[HSE06 ΔSCF on r2SCAN+rVV10 geometries] non-crystalline InGaZnO4 carrying 6.9 OH per nm² of surface, surface Zn atom (bonded to H and 3 O; 3.4 Å below the adsorbate-free surface's top heavy atom) beside intact adsorbed SiHCl3, coverage 0.86 × 10¹⁴ cm⁻² (remark: its lab check passed, but had no case like this; one small patch, and a learned potential made the glass; the surface is metastable, as it has a lower form; its calibration, in a metal, may not carry over; at best metastable, as a reacted form is lower; a bond of the surface opens): Zn 2p3/2 binding energy (referenced to the vacuum level of the adsorbate-free surface, calibrated to one measured line) = 1026.21 eV
[HSE06 ΔSCF on r2SCAN+rVV10 geometries] hydroxylated wurtzite ZnO(0001) with a bridging OH density of 5.6 × 10¹⁴ cm⁻², surface Zn atom (bonded to 4 O; 1.2 Å below the adsorbate-free surface's top heavy atom; one of 4 alike) beside reacted SiMe3Cl (split into C3H9Si (on O) and Cl (on Zn)), coverage 0.92 × 10¹⁴ cm⁻² (remark: its lab check passed, but had no case like this; the slab has an unscreened polarization field; the slab's own field lowers the top's lines by roughly 0.2 eV against the substrate's; its calibration, in a metal, may not carry over; other products may be lower): Zn 2p3/2 binding energy (referenced to the vacuum level of the adsorbate-free surface, calibrated to one measured line) = 1024.53 eV